DFT results

At the DFT-LDA level, In3 S2 Te2 [C2/m] (with the lattice vectors of Y3Te2S2) shows a density of states N(E) averaged over approximately EF ± 0.2 eV of 0.290 states/eV per atom.